First-principles data

DFT-LDA gives tin disulfide (SnS2) (P63/mmc) a total energy with respect to the Fd-3m structure of 277.3 meV atom⁻¹.
rSCAN predicts that β-silicon nitride (remark: doubtful: it includes the strain energy of another functional's geometry) has a total energy with respect to the Fd-3m structure of -157.4 meV atom⁻¹.